Q: What does r2SCAN give for NaBiF4 (P4/mmm)?
A: The m_n* parallel to the (001) plane is 0.45 m0 and the electron effective mass m_e* along the c direction is 0.77 m0.

Q: What does r2SCAN+rVV10 give for triclinic C26H10F2N4Se2 (#2)?
A: The m_n* at 7° to the bc-plane normal is 0.84 m0, the effective mass m_n* for electrons 8° away from [01−1] is 2.8 m0 and the effective mass m_n* for electrons 5° away from [011] is 29 m0.

Task: estimate the r2SCAN result for tetragonal Na7O2Br3 (#139).
Answer: m_n* parallel to the (001) plane 0.34 m0 and electron effective mass m_e* along the c direction 0.35 m0

Q: What does r2SCAN+rVV10 give for tetragonal CsGe2Cl5 (#140)?
A: The m_n* parallel to the (001) plane is 0.33 m0.

Task: estimate the r2SCAN result for monoclinic BiRbGeO4 (#11).
Answer: electron effective mass along the a axis 0.72 m0, b-axis electron effective mass 1.2 m0 and conduction-band effective mass normal to the (001) plane 47 m0

Task: estimate the r2SCAN+rVV10 result for monoclinic Fr2H2Se (#15).
Answer: b-axis electron effective mass 0.45 m0, m_e* at 7° from a 0.47 m0 and electron m* at 7° relative to the a–b plane normal 0.49 m0

Task: estimate the r2SCAN+rVV10 result for monoclinic C6H8Cl4N4Pt (#15).
Answer: electron effective mass along the a axis 0.75 m0 and b-axis electron effective mass 27 m0

Task: estimate the r2SCAN+U result for monoclinic WCr3Li2O8 (#9).
Answer: m_n* at 20° to the bc-plane normal 7.1 m0, effective mass m_n* for electrons 11° away from [10−1] 11 m0 and b-axis electron effective mass 18 m0

Q: What does r2SCAN+U give for monoclinic VBiO3 (#14)?
A: The b-axis electron effective mass is 3.0 m0, the m_e* at 10° from a is 6.9 m0 and the electron m* at 10° relative to the a–b plane normal is 13 m0.

Q: What does r2SCAN+rVV10 give for triclinic C9H13ClN2O2 (#2)?
A: The electron effective mass along the a axis is 3.2 m0.

Q: What does r2SCAN give for Mg2PN3 (Cmc21)?
A: The b-axis electron effective mass is 0.38 m0, the electron effective mass along the a axis is 0.40 m0 and the electron effective mass m_e* along the c direction is 0.44 m0.

Task: estimate the r2SCAN+rVV10 result for monoclinic InNaTeSe (#9).
Answer: b-axis electron effective mass 0.21 m0, effective mass m_n* for electrons 3° away from the c axis 0.22 m0 and m_n* at 3° to the bc-plane normal 0.25 m0

Task: estimate the r2SCAN+rVV10 result for RbAuGeSe3 (C2/m).
Answer: b-axis electron effective mass 0.26 m0, m_e* at 9° from a 0.47 m0 and electron m* at 9° relative to the a–b plane normal 1.9 m0

Task: estimate the r2SCAN+U result for monoclinic TiAl2La3O9 (#12).
Answer: effective mass m_n* for electrons 11° away from [10−1] 0.55 m0, electron m* at 24° relative to the a–b plane normal 0.65 m0 and b-axis electron effective mass 0.68 m0

Q: What does r2SCAN+rVV10 give for Cs2LiAuCl6 (I4/mmm)?
A: The m_n* parallel to the (001) plane is 3.2 m0 and the electron effective mass m_e* along the c direction is 7.9 m0.

Q: What does r2SCAN+rVV10 give for C12H13F3N2O4 (P21)?
A: The b-axis electron effective mass is 4.0 m0 and the electron effective mass along the a axis is 7.4 m0.